Computed values

PdNiGeSi (Pmm2) by rSCAN -> density of electronic states g(E) within roughly 0.4 eV on either side of the Fermi level 0.295 states/eV per atom
trigonal GaAlNAs (P3m1, trigonal) by DFT-r2SCAN (remark: doubtful: it includes the strain energy of another functional's geometry) -> ΔEf -0.34 eV per atom
tetragonal ordered SrSe0.5S0.5 (P4/nmm, tetragonal), periodic 4/4 multilayer by DFT-PBE (remark: doubtful) -> average electron effective mass 0.42 m₀
TaS2, sheet, bilayer, 0° twist, S over deeper-lying S by LDA (VWN) -> density of electronic states g(E) within roughly 0.2 eV on either side of the Fermi level 0.500 states/eV per atom
CrPCl, sheet, parallel-stacked bilayer, P on top of Cl by DFT (LDA) (remark: doubtful) -> electron work function 6.31 eV
Al2SeS, sheet, two layers, parallel, Se over a hollow by PBE+D3(BJ) -> bilayer E_bind per unit area 0.273 J/m²
NbSSe, sheet, parallel-stacked bilayer, Se on top of S by DFT (LDA) -> computed energy band gap 0.00 eV
InSbSe2Te, sheet by PET-OMat-S+D3(BJ) (machine-learned potential) -> ΔEf -0.28 eV per atom